First-principles data

Compound, Space group, Functional, Remark, Result
monoclinic In3Bi3Te5Se, #8, r²SCAN, doubtful, mean high-frequency relative permittivity 22.47; zero-frequency electronic refractive index (directional average) 4.741
tetragonal K2Na2OBr2, #139, GGA-PBEsol, doubtful, mean high-frequency relative permittivity 2.852; zero-frequency electronic refractive index (directional average) 1.689
wurtz-stannite Ag2CdSiS4, -, GGA-PBEsol, doubtful, mean high-frequency relative permittivity 6.822; zero-frequency electronic refractive index (directional average) 2.612
rhombohedral Ga3AlB3N7, #160, EV93, -, mean high-frequency relative permittivity 5.174; zero-frequency electronic refractive index (directional average) 2.275
monoclinic CaPb3Ge2O8, #5, GGA-PBEsol, -, mean high-frequency relative permittivity 5.132; zero-frequency electronic refractive index (directional average) 2.265
rhombohedral YAlCO, #166, N12, doubtful, mean high-frequency relative permittivity 9.304; zero-frequency electronic refractive index (directional average) 3.050
rhombohedral Sb2ScAlO6, #160, GGA-PBEsol, -, mean high-frequency relative permittivity 5.125; zero-frequency electronic refractive index (directional average) 2.264; refractive index difference ne − no -0.117
monoclinic NaZn2AlSeS3, #8, GGA-PBEsol, -, mean high-frequency relative permittivity 5.361; zero-frequency electronic refractive index (directional average) 2.315